According to rev-vdW-DF2, atomic I adsorbed on Si-terminated tetragonal MoSi2(112) precovered with 4.0 N(CH3)2 per nm² (lateral cell area: 1.24 nm²) (remark: this method missed its lab check on clean surfaces) has an energy of adsorption (negative = exothermic) of -2.44 eV and an adsorption energy relative to that on the clean surface (positive = destabilized) of 0.28 eV. According to RPBE//rev-vdW-DF2, TiCpCl3 adsorbed on Si-terminated C54-TiSi2(111) precovered with 5.1 I per nm² (1.36 nm² cell) (remark: the same calculation in rev-vdW-DF2 missed its lab check on clean surfaces) has an energy of adsorption (negative = exothermic) of 0.49 eV and an adsorption energy relative to that on the clean surface (positive = destabilized) of 0.12 eV. According to r2SCAN+rVV10, HNMe2 adsorbed on GaN(0001), with three Cl for every four top Ga atoms (coverage 0.95 per nm², intact) (remark: not checked against measurements; the slab has an unscreened polarization field) has an adsorption energy, defined as E(adsorbate/surface) − E(surface) − E(free adsorbate) of -0.33 eV. At the rev-vdW-DF2 level, aniline adsorbed on bare Cu(110) (coverage 0.93 per nm², intact) (remark: the same calculation in r2SCAN+rVV10 missed its lab check) shows an adsorption energy, defined as E(adsorbate/surface) − E(surface) − E(free adsorbate) of -1.29 eV. At the r2SCAN+rVV10//rev-vdW-DF2 level, I* on Si-terminated Mo3Si(110) pre-covered with 11.8 Si nm⁻² (lateral cell area: 1.35 nm²) (remark: the same calculation in rev-vdW-DF2 missed its lab check on clean surfaces; the surface itself rearranges) shows an energy of adsorption (negative = exothermic) of -2.60 eV and an adsorption energy relative to that on the clean surface (positive = destabilized) of -0.04 eV. At the HSE06-D3//r2SCAN+rVV10 level, MoO2Cl2 on fluorinated tetragonal (anatase) TiO2(001) with terminal F at 4.7 nm⁻² (associative (non-dissociative) adsorption at 0.78 nm⁻²) (remark: not checked against measurements; the real surface's reconstruction is left out) shows an adsorption energy, defined as E(adsorbate/surface) − E(surface) − E(free adsorbate) of -1.49 eV. According to optB88-vdW//rev-vdW-DF2, chd adsorbed on Mo(110) precovered with 10.7 F per nm² (1.12 nm² cell, chd: 1,3-cyclohexadiene) (remark: the same calculation in rev-vdW-DF2 missed its lab check on clean surfaces; the layer rearranges into a higher form than its reference, and a lower one may exist; the layer has a lower arrangement that the search missed) has an energy of adsorption (negative = exothermic) of -2.05 eV and an adsorption energy relative to that on the clean surface (positive = destabilized) of 0.39 eV. At the optB88-vdW//rev-vdW-DF2 level, CH3CH(CH3)OH adsorbed on Ru(0001) precovered with 11.8 F per nm² (1.02 nm² cell) (remark: the same calculation in rev-vdW-DF2 missed its lab check on clean surfaces) shows an energy of adsorption (negative = exothermic) of -1.68 eV and an adsorption energy relative to that on the clean surface (positive = destabilized) of -0.72 eV.